1. Zr2SiO6 in P42/mnm, No. 136: r2SCAN meta-GGA formation enthalpy -3.3 eV per atom
2. CdO in F-43m: the relaxation of a second structure type (r2SCAN+rVV10) calculated Kohn–Sham gap of the NaCl-type polymorph relative to the original structure 0.08 eV, volume change on transformation to the rock-salt structure -20.1 %
3. Bi2Pd4Se7 in C2/m, No. 12, spin-unpolarized: r2SCAN+rVV10 formation enthalpy -0.3 eV per atom
4. MnPt in P4/mmm: r2SCAN meta-GGA bulk modulus B_0 182 GPa
5. Y2TiO3(O2)2 in Cmc21: r2SCAN+rVV10 crystal density 4.61 g/cm^3, decomposition energy (negative if stable) 204 meV per atom, cohesive energy 6.20 eV per atom
6. Sn2VO4 in P42/mbc: r2SCAN+U+rVV10 volume 15 A^3/atom
7. CaLa3Mg5 in Immm, No. 71: r2SCAN meta-GGA volume 31 A^3/atom
8. MnCoPtSi in F-43m, No. 216: r2SCAN meta-GGA volume 13 A^3/atom
9. Li5Fe4Co2As6 in Cmm2, No. 35: r2SCAN meta-GGA largest site-resolved magnetic moment 2.63 μ_B, μ_0M_s 0.00 T, absolute DOS spin polarization at E_F 0.00 %
10. NbMoFeRu3ZnSn in P4/nmm, No. 129, (101) surface plane: DFT (PBEsol) workfunction 4.5 eV
11. CrTeI in P21/m, No. 11: r2SCAN+rVV10 crystal density 5.72 g/cm^3, decomposition energy (negative if stable) -5 meV per atom, cohesive energy 3.11 eV per atom
12. Mn2C in Pnnm: r2SCAN meta-GGA largest site-resolved magnetic moment 2.55 μ_B, μ_0M_s 1.95 T, absolute DOS spin polarization at E_F 13 %, energy gain of the FM state over the most stable alternative spin configuration 75 meV per magnetic atom
13. PtWCl6 in P-3, No. 147: r2SCAN+rVV10 volume 23 A^3/atom
14. LiCo4CuSi2 in P4/mmm, No. 123: r2SCAN meta-GGA formation enthalpy -0.2 eV per atom
15. CaSn(CO3)2 in P21: r2SCAN meta-GGA calculated smallest direct gap 4.20 eV
16. Li11RhGa4 in P-43m, No. 215: r2SCAN meta-GGA calculated E_gap 0.0 eV